First-principles data

- B1 In1 Li2 S4 (Aem2): PET-MAD-S 1.6 (machine-learned potential) shear sound speed (polycrystalline) 2.919 km s⁻¹, Debye characteristic temperature from elastic data 362.4 K
- Cd3 Pb1 S4 (Cc): PET-OMAD-S+D3(BJ) (machine-learned potential) shear sound speed (polycrystalline) 1.585 km s⁻¹, Debye characteristic temperature from elastic data 182.7 K
- Ag1 Al3 Ni1 Pt1 Zr3 (P-62m): MACE-MPA-0 (machine-learned potential) shear sound speed (polycrystalline) 2.376 km s⁻¹, Debye characteristic temperature from elastic data 304.9 K
- F2 S1 Th1 (Pmmn): DFT (PBEsol) shear sound speed (polycrystalline) 2.482 km s⁻¹, Debye characteristic temperature from elastic data 330.0 K